Calculated properties

* polar orthorhombic ZrO2(100) surface, thickness t = 5.3 Å: GGA-PBE (remark: doubtful: a label or description may not fit the structure that was computed) calculated bandgap energy 3.7 eV [lab value: bulk ZrO2 (phase not stated): band gap = 5.8 eV]